formula & functional & valence band lineup (film measured from the substrate) [eV] & conduction band lineup (film measured from the substrate) [eV] \\
\hline
trigonal SrZn$_2$P$_2$(10-11)/tetragonal Cs$_2$HgO$_2$(110) heterojunction & r2SCAN+rVV10 with HSE06 band edges & 2.87 & 0.904 \\
Fm-3m LiF(100) on P4/nmm AgLaOS(102) & r2SCAN+rVV10 with HSE06 band edges & -4.61 & 4.85 \\
Pca21 PtGeSe(010) on I-4 ZnGa2Te4(001), fit 3 & r2SCAN+rVV10 with HSE06 band edges & 0.0189 & -0.623 \\
Fd-3m MgAl2O4(110) on P-4m2 InGaAs2(112) [zincblende (110)] & r2SCAN+rVV10 with HSE06 band edges & -3.87 & 2.84 \\
orthorhombic YCuS$_2$(100)/zinc-blende ZnTe(100) heterojunction & r2SCAN+rVV10 with HSE06 band edges & -1.25 & -0.629 \\
hexagonal Ba$_4$Ta$_2$O$_9$(0001)/zircon-type YVO$_4$(110) heterojunction & r2SCAN+rVV10 with HSE06 band edges & 1.02 & 2.16 \\
hexagonal PbI$_2$(0001) [4H polytype]/cubic GaAs(111)B heterojunction & r2SCAN+rVV10 with HSE06 band edges & -2.43 & -1.54 \\
cubic LaN(100)/cubic SiGe(110) heterojunction & r2SCAN+rVV10 with HSE06 band edges & -0.853 & -1.22 \\
InSe(0001) [P-6m2]/triclinic Bi$_4$O$_7$(010) heterojunction & r2SCAN+rVV10 with HSE06 band edges & -0.675 & -1.66 \\
orthorhombic YF$_3$(101)/cubic Si(111) heterojunction & r2SCAN+rVV10 with HSE06 band edges & -7.28 & 1.92 \\
zinc-blende BeTe(110)/trigonal SiO$_2$(10-10) heterojunction & r2SCAN+rVV10 with HSE06 band edges & 4.19 & -1.29 \\
trigonal SnSe$_2$(0001)/cubic BaTe(100) heterojunction & r2SCAN+rVV10 with HSE06 band edges & -0.899 & -1.67 \\